Calculated properties

At the DFT-PBEsol level, pyrochlore Cd2Ta2O7 (biaxial ε_∥ = +4.5%, (110) plane) shows a calculated lowest direct band-gap energy E_dir of 2.010 eV. At the DFT-PBE level, NaMgAs [P6_3/mmc, #194] shows a G_VRH of 17.31 GPa, a VRH Young's modulus of 42.65 GPa, an elastic tensor component C11 of 91.02 GPa, an elastic tensor component C12 of 42.68 GPa and an elastic tensor component C13 of 18.23 GPa. At the PBEsol+D3 level, Na2Li2OI2 [I4/mmm, #139] shows a calculated band gap E_g of 3.4 eV. At the HSE06@PBE level, InGaO3 [R-3, #148] (biaxial ε_∥ = +1.2%, (0001) plane) shows a calculated lowest direct band-gap energy E_dir of 3.014 eV. In the lab, unstrained InGaO3 (β-Ga2O3 type, C2/m) shows a band gap of 3.3 eV (approximate).